Computed values

Q: What does ωB97X-D3(BJ) give for the reaction of HfH2(CH3O)2 with H2 to form HfH3(CH3O) and CH3OH in the gas phase?
A: The new Hf–H bond length in the first product is 1.87 Å, the MBO(Hf–H) for the new bond in the first product is 0.96, the Hirshfeld charge of Hf in the first product is 0.73 e, the H-O distance (new bond, second product) is 0.96 Å and the second-product Mayer bond order for the newly created H–O bond is 0.98.